First-principles data

With scalar-relativistic LDA, we obtain for an isolated neutral Ar–Ti atom pair (lowest state found, referenced to the free atoms) (remark: not checked against measurements) a pair interaction energy at an interatomic distance of 1.1 Å of 54.43 eV, a pair interaction energy at an interatomic distance of 1.2 Å of 36.86 eV, a pair interaction energy at an interatomic distance of 1.3 Å of 24.98 eV, a pair interaction energy at an interatomic distance of 1.4 Å of 16.82 eV, a pair interaction energy at an interatomic distance of 1.5 Å of 11.18 eV and a pair interaction energy at an interatomic distance of 1.6 Å of 7.304 eV.
With scalar-relativistic ωB97M-V, we obtain for an isolated pair of neutral Be and Tl atoms (lowest electronic state found, relative to the separate atoms) (remark: not checked against measurements) a pair interaction energy at an interatomic distance of 0.15 Å of 9333.9 eV, a pair interaction energy at an interatomic distance of 0.2 Å of 5186.6 eV, a pair interaction energy at an interatomic distance of 0.25 Å of 3212.7 eV, a pair interaction energy at an interatomic distance of 0.3 Å of 2126.1 eV, a pair interaction energy at an interatomic distance of 0.35 Å of 1455.7 eV and a pair interaction energy at an interatomic distance of 0.4 Å of 1023.7 eV.
With scalar-relativistic ωB97M-V, we obtain for an isolated pair of neutral Ar and Ge atoms (lowest electronic state found, relative to the separate atoms) (remark: not checked against measurements) a pair interaction energy at an interatomic distance of 1.8 Å of 4.349 eV, a pair interaction energy at an interatomic distance of 2 Å of 2.018 eV, a pair interaction energy at an interatomic distance of 2.2 Å of 0.905 eV, a pair interaction energy at an interatomic distance of 2.4 Å of 0.369 eV, a pair interaction energy at an interatomic distance of 2.6 Å of 0.117 eV and a pair interaction energy at an interatomic distance of 2.8 Å of 0.006 eV.
Calculations on an isolated neutral Co–Br atom pair (lowest state found, referenced to the free atoms) with scalar-relativistic r2SCAN (remark: not checked against measurements) yield a pair interaction energy at an interatomic distance of 0.25 Å of 9717.8 eV, a pair interaction energy at an interatomic distance of 0.3 Å of 6406.7 eV, a pair interaction energy at an interatomic distance of 0.35 Å of 4282.5 eV, a pair interaction energy at an interatomic distance of 0.4 Å of 2915.4 eV, a pair interaction energy at an interatomic distance of 0.45 Å of 2063.4 eV and a pair interaction energy at an interatomic distance of 0.5 Å of 1510.6 eV.
With scalar-relativistic PBE0, we obtain for an isolated neutral Kr–Xe atom pair (lowest state found, referenced to the free atoms) (remark: the same calculation in r2SCAN missed its lab check on noble gases' repulsion below 80 eV) a pair interaction energy at an interatomic distance of 0.3 Å of 11281.4 eV, a pair interaction energy at an interatomic distance of 0.35 Å of 7714.9 eV, a pair interaction energy at an interatomic distance of 0.4 Å of 5323.6 eV, a pair interaction energy at an interatomic distance of 0.45 Å of 3781.8 eV, a pair interaction energy at an interatomic distance of 0.5 Å of 2786.0 eV and a pair interaction energy at an interatomic distance of 0.6 Å of 1624.4 eV.
Calculations on an isolated pair of neutral Ag and Te atoms (lowest electronic state found, relative to the separate atoms) with scalar-relativistic ωB97M-V (remark: not checked against measurements) yield a pair interaction energy at an interatomic distance of 2.4 Å of -1.942 eV.
Calculations on an isolated pair of neutral Rb and Au atoms (lowest electronic state found, relative to the separate atoms) with scalar-relativistic LDA (remark: not checked against measurements) yield a pair interaction energy at an interatomic distance of 1.4 Å of 40.07 eV, a pair interaction energy at an interatomic distance of 1.5 Å of 25.51 eV, a pair interaction energy at an interatomic distance of 1.6 Å of 15.95 eV, a pair interaction energy at an interatomic distance of 1.8 Å of 5.443 eV, a pair interaction energy at an interatomic distance of 2 Å of 0.717 eV and a pair interaction energy at an interatomic distance of 2.2 Å of -1.501 eV.
With scalar-relativistic PBE0, we obtain for an isolated pair of neutral Zr and Te atoms (lowest electronic state found, relative to the separate atoms) (remark: not checked against measurements) a pair interaction energy at an interatomic distance of 1.4 Å of 53.31 eV, a pair interaction energy at an interatomic distance of 1.5 Å of 35.73 eV, a pair interaction energy at an interatomic distance of 1.6 Å of 23.65 eV, a pair interaction energy at an interatomic distance of 1.8 Å of 8.254 eV, a pair interaction energy at an interatomic distance of 2 Å of 0.623 eV and a pair interaction energy at an interatomic distance of 2.2 Å of -2.834 eV.